First-principles data

α-cristobalite SiO2(101) with 4.9 single silanols per nm², reaction O-H* + SiMe3(NHSiMe3) + H2O → O-SiMe3* + SiMe3(NH2) + H2O (first ligand exchange), 1.63 nm² cell
functional: RPBE//r²SCAN+rVV10
remark: r2SCAN+rVV10 missed its lab check on barriers; a lower path may exist
forward barrier from the adsorbed state: 1.37 eV
TS energy relative to isolated reactants: 1.29 eV
ΔE‡_rev (adsorbed products → TS): 2.12 eV
largest energy rise from any state to any later state along the reaction coordinate, including product desorption: 1.37 eV